Calculated properties

- aqueous-phase Si–Br bond cleavage by H2O in a Si(SiH₃)₃–Br cluster representing silicon after halogen etching, +4 explicit H2O, pure H2O, associative: ωB97M-V/SMD//B3LYP-D4 (remark: this method missed its lab check) relative Gibbs energy of the pre-reactive complex (25 °C, separated reactants as zero) 23.5 kJ mol⁻¹, ΔG of the adduct intermediate with respect to the separate reactants at 25 °C 10.6 kJ mol⁻¹, Gibbs free energy of the product complex relative to the separated reactants at 25 °C -6.7 kJ mol⁻¹
- the aqueous oxidation of the Si-H bond of Si(OSiH3)2(SiH3)-H (a cluster model of silicon's native oxide) by H2O2 with HF, 3 further explicit waters, etchant at 1 mol/L, its parts already together, multistep oxidation: r²SCAN-D4/SMD//B3LYP-D4 (remark: this method missed its lab check) relative Gibbs energy of the pre-reactive complex (25 °C, separated reactants as zero) 32.2 kJ mol⁻¹, ΔG of the adduct intermediate with respect to the separate reactants at 25 °C 61.2 kJ mol⁻¹, G(TS2) − G(separated reactants) for H–O bond making, Si–H and O–O bond breaking and H transfer at 25 °C 77.2 kJ mol⁻¹, Gibbs free energy of the product complex relative to the separated reactants at 25 °C -437.6 kJ mol⁻¹
- aqueous cleavage of the Si-O bond of Si(OH)2-O in the ring Si(OH)2O(SiH2O)2 (a cluster model of strained SiO2) by OH⁻ with N(CH3)4⁺, associative reaction path, 1 M etchant as a preformed complex, 3 added explicit waters: LC-ωPBE-D3(BJ)/SMD//B3LYP-D4 (remark: this method missed its lab check) relative Gibbs energy of the pre-reactive complex (25 °C, separated reactants as zero) -22.1 kJ mol⁻¹, first transition-state Gibbs energy referenced to infinitely separated reactants (silicon–oxygen bond formation and 2 hydrogen transfers, 25 °C) 33.3 kJ mol⁻¹, ΔG of the adduct intermediate with respect to the separate reactants at 25 °C -10.3 kJ mol⁻¹, Gibbs energy at 25 °C of the second transition state, where the silicon–oxygen bond breaks, referenced to infinitely separated reactants 15.0 kJ mol⁻¹, Gibbs free energy of the product complex relative to the separated reactants at 25 °C -31.7 kJ mol⁻¹
- aqueous-phase scission of the indium–nitrogen bond in In(OH)₂(H₂O)-NHIn(OH)₂(H₂O) (a molecular model for InN) by the F⁻ ion, 3 extra explicit H2O, [etchant] = 1 M, incoming ligand coordinates to the metal first: ωB97M-V/C-PCM//B3LYP-D4 (remark: this method missed its lab check; includes the metal's uptake of water; the metal may hold too few waters; forms with a further bridge, which can be much lower, were left out) relative Gibbs energy of the pre-reactive complex (25 °C, separated reactants as zero) -49.8 kJ mol⁻¹, ΔG‡(TS1) vs. separated reactants (In–F formation, 25 °C) -17.9 kJ mol⁻¹, Gibbs energy at 25 °C of the second transition state, where the indium–nitrogen bond breaks, referenced to infinitely separated reactants -5.2 kJ mol⁻¹, Gibbs free energy of the product complex relative to the separated reactants at 25 °C -75.2 kJ mol⁻¹
- H₃PO₄-promoted aqueous hydrolysis of the Si–H bond in a SiH₂(SiH₃)-H cluster representing silicon, reactants plus 3 explicit H2O, etchant conc. 1 M, direct non-adduct route: LC-ωPBE-D3(BJ)/SMD//B3LYP-D4 (remark: this method missed its lab check) relative Gibbs energy of the pre-reactive complex (25 °C, separated reactants as zero) 31.6 kJ mol⁻¹, ΔG(separated reactants → TS) at 25 °C for Si–H rupture accompanied by Si–O formation and 3 H transfers 132.2 kJ mol⁻¹, Gibbs free energy of the product complex relative to the separated reactants at 25 °C -25.6 kJ mol⁻¹
- the aqueous oxidation of the Si-C bond of Si(OH)2F-CH3 (a cluster model of a low-k organosilicate) by H2O2, 3 further explicit waters, etchant at 1 mol/L, multistep oxidation: ωB97M-V/SMD//B3LYP-D4 (remark: this method missed its lab check) relative Gibbs energy of the pre-reactive complex (25 °C, separated reactants as zero) 20.0 kJ mol⁻¹, ΔG of the adduct intermediate with respect to the separate reactants at 25 °C 79.7 kJ mol⁻¹, Gibbs free energy of the product complex relative to the separated reactants at 25 °C -313.9 kJ mol⁻¹
- bond-cleaving attack of HF, accompanied by HCl, on the Si–N bond of the Si3N4 cluster model Si(NH₂)₂(OH)-NH₂ in water, associative reaction path, 1 M etchant as a preformed complex, 3 added explicit waters: LC-ωPBE-D3(BJ)/SMD//B3LYP-D4 (remark: this method missed its lab check) relative Gibbs energy of the pre-reactive complex (25 °C, separated reactants as zero) -38.7 kJ mol⁻¹, ΔG‡(TS1) vs. separated reactants (Si–O formation, 25 °C) -29.1 kJ mol⁻¹, ΔG of the first intermediate (adduct) vs. separated reactants at 25 °C -64.0 kJ mol⁻¹, ΔG(separated reactants → TS2) at 25 °C with 2 H transfers in TS2 -47.7 kJ mol⁻¹, G_rel of intermediate 2 (adduct, 25 °C, reference: reactants at infinite separation) -99.0 kJ mol⁻¹, Gibbs energy ΔG of transition state 3 (involving 2 hydrogen transfers) at 25 °C referenced to the reactants at infinite separation -84.1 kJ mol⁻¹
- reaction Ge(OH)₃-OH + HF + H₃O⁺ (Ge–O cleavage, aq), associative reaction path, 1 M etchant as a preformed complex, 3 added explicit waters: r²SCAN-D4/SMD//B3LYP-D4 (remark: this method missed its lab check) relative Gibbs energy of the pre-reactive complex (25 °C, separated reactants as zero) 16.8 kJ mol⁻¹, first transition-state Gibbs energy referenced to infinitely separated reactants (germanium–fluorine bond formation and 2 hydrogen transfers, 25 °C) 26.5 kJ mol⁻¹, ΔG of the adduct intermediate with respect to the separate reactants at 25 °C -2.4 kJ mol⁻¹, Gibbs energy at 25 °C of the second transition state, where the germanium–oxygen bond breaks, referenced to infinitely separated reactants 19.9 kJ mol⁻¹, Gibbs free energy of the product complex relative to the separated reactants at 25 °C 5.8 kJ mol⁻¹
- the aqueous cleavage of the Si-N bond of Si(OSiH3)3-NHSiH3 (a cluster model of silicon oxynitride) by water (helped by NH3), 3 further explicit waters, etchant at 1 mol/L, associative path: PBE0-D3(BJ)/SMD//B3LYP-D4 (remark: this method missed its lab check) relative Gibbs energy of the pre-reactive complex (25 °C, separated reactants as zero) 28.5 kJ mol⁻¹, ΔG‡(TS1) vs. separated reactants (Si–O formation, 25 °C) 56.3 kJ mol⁻¹, ΔG of the first intermediate (adduct) vs. separated reactants at 25 °C 51.5 kJ mol⁻¹, G_rel of intermediate 2 (adduct, 25 °C, reference: reactants at infinite separation) 31.8 kJ mol⁻¹, free energy of the third activated complex (H transfer) relative to the sum of the individual reactant free energies at 25 °C 54.8 kJ mol⁻¹, Int3 adduct free energy vs. free reactants (25 °C) 28.9 kJ mol⁻¹
- HF-induced splitting of Si(OH)F₂-GeH₃ (SiGe model cluster) at its Si–Ge bond under aqueous conditions, with 3 extra explicit water molecules and 1 M etchant, via an associative route: ωB97M-V/SMD//B3LYP-D4 (remark: this method missed its lab check) relative Gibbs energy of the pre-reactive complex (25 °C, separated reactants as zero) 22.7 kJ mol⁻¹, first transition-state Gibbs energy referenced to infinitely separated reactants (silicon–fluorine bond formation and 2 hydrogen transfers, 25 °C) 36.2 kJ mol⁻¹, ΔG of the adduct intermediate with respect to the separate reactants at 25 °C 12.7 kJ mol⁻¹, Gibbs free energy ΔG at 25 °C of the second transition state, involving cleavage of the Si–Ge bond and 2 hydrogen transfers, referenced to infinitely separated reactants 72.4 kJ mol⁻¹, Gibbs free energy of the product complex relative to the separated reactants at 25 °C -83.4 kJ mol⁻¹
- the aqueous oxidation of the Si-Si bond of SiH2(NH2)-SiH3 (a cluster model of silicon-rich nitride) by HO2⁻, 3 further explicit waters, etchant at 1 mol/L, multistep oxidation: DLPNO-CCSD(T)/CBS//B3LYP-D4 plus ωB97M-V/SMD solvation (remark: this method missed its lab check) relative Gibbs energy of the pre-reactive complex (25 °C, separated reactants as zero) 15.7 kJ mol⁻¹, ΔG‡(TS1) vs. separated reactants (Si–O formation, 25 °C) 34.5 kJ mol⁻¹, free energy of INT1 (bond still intact) relative to isolated reactants at 25 °C 22.8 kJ mol⁻¹, ΔG of TS2 relative to the separated reactants (Si–O formation and Si–O cleavage, 25 °C) 43.7 kJ mol⁻¹, G_rel of intermediate 2 (adduct, 25 °C, reference: reactants at infinite separation) 10.4 kJ mol⁻¹, Gibbs energy of the third transition state relative to the separated reactants (Si-O forms, Si-Si breaks and O-O breaks, 25 °C) 27.2 kJ/mol
- aqueous cleavage of the Si-N bond of the silicon oxynitride cluster model Si(OSiH₃)₃-NHSiH₃ by two HF, associative reaction path, 1 M etchant as a preformed complex, 3 added explicit waters: ωB97M-V/SMD//B3LYP-D4 (remark: this method missed its lab check) relative Gibbs energy of the pre-reactive complex (25 °C, separated reactants as zero) 32.9 kJ mol⁻¹, ΔG‡(TS1) vs. separated reactants (Si–F formation, 25 °C) 46.5 kJ mol⁻¹, ΔG of the adduct intermediate with respect to the separate reactants at 25 °C 1.5 kJ mol⁻¹, Gibbs energy at 25 °C of the second transition state, where the silicon–nitrogen bond breaks, referenced to infinitely separated reactants 17.0 kJ mol⁻¹, Gibbs free energy of the product complex relative to the separated reactants at 25 °C -44.6 kJ mol⁻¹
- aqueous-phase hydrolysis of the Sc-N linkage by water in the Sc(OH)F(H₂O)-NHSc(OH)₂(H₂O) cluster representing ScN, hydrolysis pathway, in pure water, 3 extra water molecules treated explicitly: ωB97M-V/SMD//B3LYP-D4 (remark: this method missed its lab check; includes the metal's uptake of water; the metal may hold too few waters; forms with a further bridge, which can be much lower, were left out) relative Gibbs energy of the pre-reactive complex (25 °C, separated reactants as zero) -81.6 kJ mol⁻¹, TS ΔG relative to infinitely separated reactants, Sc-N cleavage and H transfer, 25 °C -20.1 kJ mol⁻¹, Gibbs free energy of the product complex relative to the separated reactants at 25 °C -138.1 kJ mol⁻¹
- reaction of SiH₂(OH)-H with F⁻ in water that breaks the Si–H bond, with 3 extra explicit water molecules and 1 M etchant, via an associative route: ωB97M-V/C-PCM//B3LYP-D4 (remark: this method missed its lab check) relative Gibbs energy of the pre-reactive complex (25 °C, separated reactants as zero) 16.5 kJ mol⁻¹, ΔG‡(TS1) vs. separated reactants (Si–F formation, 25 °C) 36.3 kJ mol⁻¹, ΔG of the first intermediate (adduct) vs. separated reactants at 25 °C 21.3 kJ mol⁻¹, Gibbs free energy of the second intermediate (bond cleaved, new group on the central atom) relative to the separated reactants at 25 °C 66.9 kJ mol⁻¹, free energy of the third activated complex (H transfer) relative to the sum of the individual reactant free energies at 25 °C 76.5 kJ mol⁻¹, Gibbs free energy of the product complex relative to the separated reactants at 25 °C -56.0 kJ mol⁻¹
- the aqueous cleavage of the In-N bond of InCl2(H2O)-NHIn(OH)2(H2O) (a cluster model of InN) by H3PO4, 3 further explicit waters, etchant at 1 mol/L, a path on which the metal first binds the new group: PBE0-D3(BJ)/SMD//B3LYP-D4 (remark: this method missed its lab check; includes the metal's uptake of water; the metal may hold too few waters; forms with a further bridge, which can be much lower, were left out) relative Gibbs energy of the pre-reactive complex (25 °C, separated reactants as zero) -49.6 kJ mol⁻¹, ΔG‡(TS1) vs. separated reactants (In–O formation, 25 °C) -41.2 kJ mol⁻¹, relative free energy ΔG of IM1 at 25 °C (bond still intact, new ligand other than water at the metal centre, separated reactants taken as zero) -61.2 kJ mol⁻¹, Gibbs free energy of TS2 (In–O bond formation) relative to the separated reactants at 25 °C -59.1 kJ mol⁻¹, ΔG of the second intermediate vs. separated reactants (bond intact, new ligand other than H2O on the metal, 25 °C) -64.6 kJ mol⁻¹, Gibbs energy of the third transition state relative to the separated reactants (In-N breaks, In-O breaks and H transfer, 25 °C) 3.6 kJ/mol
- the aqueous cleavage of the Si-Br bond of Si(SiH3)3-Br (a cluster model of silicon after a halogen's etch) by F⁻, 2 further explicit waters, etchant at 1 mol/L, associative path: r²SCAN-D4/SMD//B3LYP-D4 (remark: this method missed its lab check) relative Gibbs energy of the pre-reactive complex (25 °C, separated reactants as zero) 27.5 kJ mol⁻¹, ΔG of the adduct intermediate with respect to the separate reactants at 25 °C -42.6 kJ mol⁻¹, Gibbs free energy of the product complex relative to the separated reactants at 25 °C -50.8 kJ mol⁻¹
- Si-Si oxidation step for SiGeSn in aqueous H₂O₂ (cluster model: Si(SiH₃)(SnH₃)(OH)-SiH₃), 3 additional explicit water molecules, 1 M etchant, stepwise oxidation: ωB97M-V/SMD//B3LYP-D4 (remark: this method missed its lab check) relative Gibbs energy of the pre-reactive complex (25 °C, separated reactants as zero) 23.2 kJ mol⁻¹, ΔG‡(TS1) vs. separated reactants (Si–O formation + H transfer, 25 °C) 66.0 kJ mol⁻¹, ΔG of the adduct intermediate with respect to the separate reactants at 25 °C 65.2 kJ mol⁻¹, Gibbs free energy change from the free reactants to the second transition state (Si–O bond forms as the Si–Si and O–O bonds break, with 2 hydrogen transfers) at 25 °C 112.9 kJ mol⁻¹, Gibbs free energy of the product complex relative to the separated reactants at 25 °C -498.9 kJ mol⁻¹
- Zr–N bond cleavage in Zr(OH)₃-NHZr(OH)₃ (a cluster model of an oxidized zirconium nitride surface) by OH⁻ in aqueous solution, reactants plus 3 explicit H2O, etchant conc. 1 M, hydrolysis route: r²SCAN-D4/SMD//B3LYP-D4 (remark: this method missed its lab check; includes the metal's uptake of water; the metal may hold too few waters; forms with a further bridge, which can be much lower, were left out) relative Gibbs energy of the pre-reactive complex (25 °C, separated reactants as zero) -172.1 kJ mol⁻¹, relative Gibbs free energy of the Zr–N cleavage TS at 25 °C (separated reactants = 0) -122.3 kJ mol⁻¹, Gibbs free energy of the product complex relative to the separated reactants at 25 °C -210.3 kJ mol⁻¹
- In-N bond breaking by HF(aq) plus H₃O⁺(aq) in InN modeled as an In(OH)₂(H₂O)-NHIn(OH)₂(H₂O) cluster, 3 additional explicit water molecules, 1 M preassociated etchant, incoming ligand binds to the metal first: ωB97M-V/SMD//B3LYP-D4 (remark: this method missed its lab check; includes the metal's uptake of water; the metal may hold too few waters; forms with a further bridge, which can be much lower, were left out) relative Gibbs energy of the pre-reactive complex (25 °C, separated reactants as zero) -128.6 kJ mol⁻¹, Gibbs free energy of the product complex relative to the separated reactants at 25 °C -155.2 kJ mol⁻¹
- the aqueous cleavage of the Si-N bond of SiCl(OH)2-NHSiH3 (a cluster model of nitride with leftover Cl) by HF with H3PO4, 3 further explicit waters, etchant at 1 mol/L, its parts already together, associative path: r²SCAN-D4/SMD//B3LYP-D4 (remark: this method missed its lab check) relative Gibbs energy of the pre-reactive complex (25 °C, separated reactants as zero) 9.3 kJ mol⁻¹, ΔG of the first intermediate (adduct) vs. separated reactants at 25 °C 42.4 kJ mol⁻¹, G_rel of intermediate 2 (adduct, 25 °C, reference: reactants at infinite separation) 15.0 kJ mol⁻¹, Gibbs free energy of the third transition state (Si–F bond formation with 2 H transfers) relative to the separated reactants at 25 °C 44.5 kJ mol⁻¹, Int3 adduct free energy vs. free reactants (25 °C) -20.9 kJ mol⁻¹, ΔG(isolated reactants → Si–O cleavage TS4) at 25 °C 25.2 kJ mol⁻¹
- H₂O₂-mediated Sc–O bond scission in the Sc₂O₃ model cluster ScCl₂(H₂O)-OSc(OH)₂(H₂O) in water without cleavage of the etchant's O–O bond, 3 extra explicit H2O, [etchant] = 1 M, incoming ligand coordinates to the metal first: r²SCAN-D4/SMD//B3LYP-D4 (remark: this method missed its lab check; includes the metal's uptake of water; the metal may hold too few waters; forms with a further bridge, which can be much lower, were left out) relative Gibbs energy of the pre-reactive complex (25 °C, separated reactants as zero) -79.1 kJ mol⁻¹, relative free energy ΔG of IM1 at 25 °C (bond still intact, new ligand other than water at the metal centre, separated reactants taken as zero) -101.3 kJ mol⁻¹, ΔG of the second intermediate vs. separated reactants (bond intact, new ligand other than H2O on the metal, 25 °C) -116.4 kJ mol⁻¹, Gibbs energy of the third transition state relative to the separated reactants (Sc-O forms, Sc-O breaks and H transfer, 25 °C) -72.8 kJ/mol, Gibbs free energy of the product complex relative to the separated reactants at 25 °C -99.3 kJ mol⁻¹
- aqueous cleavage of the Ge-Ge bond of Ge(OGeH3)(GeH3)2-GeH3 (a cluster model of germanium under its native oxide) by F⁻, reactants plus 3 explicit H2O, etchant conc. 1 M, direct non-adduct route: ωB97M-V/C-PCM//B3LYP-D4 (remark: this method missed its lab check) relative Gibbs energy of the pre-reactive complex (25 °C, separated reactants as zero) 38.2 kJ mol⁻¹, relative Gibbs energy ΔG of the intermediate (bond cleaved, incoming group bound to the central atom, 25 °C, separated reactants as zero) 107.9 kJ mol⁻¹, ΔG(separated reactants → TS2) for Ge–O bond formation with transfer of H at 25 °C 123.8 kJ mol⁻¹, Gibbs free energy of the product complex relative to the separated reactants at 25 °C 34.4 kJ mol⁻¹
- the aqueous cleavage of the Y-O bond of Y(OH)F(H2O)-OY(OH)2(H2O) (a cluster model of Y2O3) by H2O2 (keeping its O-O bond), 3 further explicit waters, etchant at 1 mol/L, a path on which the metal first binds the new group: LC-ωPBE-D3(BJ)/SMD//B3LYP-D4 (remark: this method missed its lab check; includes the metal's uptake of water; the metal may hold too few waters; forms with a further bridge, which can be much lower, were left out) relative Gibbs energy of the pre-reactive complex (25 °C, separated reactants as zero) -79.2 kJ mol⁻¹, ΔG‡(TS1) vs. separated reactants (Y–O formation + H transfer, 25 °C) -60.7 kJ mol⁻¹, Gibbs energy with respect to the infinitely separated reactants of the intermediate with the bond intact and a new group other than water coordinated to the metal at 25 °C -90.7 kJ mol⁻¹, Gibbs energy at 25 °C of the second transition state, where the yttrium–oxygen bond breaks, referenced to infinitely separated reactants -52.6 kJ mol⁻¹, Gibbs free energy of the product complex relative to the separated reactants at 25 °C -66.9 kJ mol⁻¹
- reaction of Si(OH)₂F-OH with HF and H₃PO₄ in water that cleaves its Si-O bond, associative reaction path, 1 M etchant as a preformed complex, 3 added explicit waters: ωB97M-V/C-PCM//B3LYP-D4 (remark: this method missed its lab check) relative Gibbs energy of the pre-reactive complex (25 °C, separated reactants as zero) 22.0 kJ mol⁻¹, ΔG‡(TS1) vs. separated reactants (Si–F formation + H transfer, 25 °C) 52.3 kJ mol⁻¹, ΔG of the first intermediate (adduct) vs. separated reactants at 25 °C 18.7 kJ mol⁻¹, G_rel of intermediate 2 (adduct, 25 °C, reference: reactants at infinite separation) 31.7 kJ mol⁻¹, Int3 adduct free energy vs. free reactants (25 °C) 17.1 kJ mol⁻¹, ΔG(separated reactants → Si-O cleavage TS3) at 25 °C 22.7 kJ mol⁻¹